PBEsol ΔSCF on r2SCAN+rVV10 geometries run on hydroxylated monoclinic HfO2(-111), with 2.3 terminal OH and 2.3 bridging OH per nm², surface Hf atom (bonded to 6 O, and to N of the adsorbate; 1.8 Å below the adsorbate-free surface's top heavy atom) beside the adsorbed product of the step O-Sn(NMe2)3* + H2O → O-Sn(NMe2)2(OH)* + HNMe2 (earlier: Sn(NMe2)4 binds at O-H and loses NMe2 as HNMe2), coverage 0.76 per nm² (remark: its lab check passed, but had no case like this; the product may have lower forms; less sure for a transition metal in a compound) finished: ΔE_B(Hf 4f7/2) relative to the substrate line = 0.07 eV